Calculations on Fr2NaInCl6 [#225] with r2SCAN+rVV10 yield a conduction-band density-of-states effective mass of 0.46 m₀, a NC (300 K) of 7.9e+18 cm^-3, an energy separation to the next conduction band of 2.78 eV, an effective mass of holes of 2.7 m₀, a hole DOS mass mdh of 9.5 m₀ and a valence-band effective DOS at 300 K of 7.4e+20 cm^-3.

With hybrid DFT (HSE06), we obtain for FrSb(AsO4)2 [#147] a computed direct band gap of 4.55 eV, a computed energy gap including spin-orbit interaction of 4.25 eV and a computed minimum vertical band gap in the presence of SOC of 4.46 eV.

With DFT (r2SCAN), we obtain for Sc6P2OS3 [#12] an elastic stiffness constant C46 of -8.0 GPa.

With r2SCAN+rVV10, we obtain for Hg2SnS2Br2 [P21/c] a mean atomic volume of 27.8 Å³/atom.